Calculated properties

Crystal; Symmetry; System; Method; HSE06+G0W0 band gap [eV]; Minimum spin-conserving direct band gap (HSE06+G0W0) [eV]; Energy separation between spin-up and spin-down conduction band minima from one-shot GW on HSE06 [eV]; Exchange splitting of the valence band maximum from G0W0 on top of HSE06 [eV]
Ga₂FeO₄; Imma; start: HSE06; G0W0@HSE06; 1.73; 1.73; 0.00; 0.00
V₃CaO₅; Cmcm; start: HSE06; G0W0@HSE06; 1.06; 1.08; 0.00; 0.00
ScV2O6; Cm; start: HSE06; G0W0@HSE06; 2.28; 2.39; 0.00; 2.41
Mn₂CaAs₂; P3̄m1; start: HSE06; G0W0@HSE06; 1.30; 2.27; 0.00; 0.00